Simulation summary

Re substituting for Ga (Re_Ga) in zinc-blende GaAs (uncharged) was studied in PBEsol (remark: from a small supercell, whose images affect the defect strongly), where its direction-independent on-site spring constant k of rhenium equals 21.0 eV/Å².